Calculated properties

With rev-vdW-DF2, we obtain for Sc3In2AlN6 (P-3m1) (remark: doubtful: it includes the strain energy of another functional's geometry) a formation energy from the elements of -1.16 eV per atom. With HSE06, we obtain for SnCuP (P-62m) a formation energy from the elements of 0.16 eV per atom. Calculations on Ba2MgH6 (P-3m1) with r²SCAN yield a formation energy from the elements of -0.57 eV per atom. Calculations on Zr2Si2TeSe (P4mm) with HSE06 (remark: doubtful: it includes the strain energy of another functional's geometry) yield a formation energy from the elements of -1.06 eV per atom.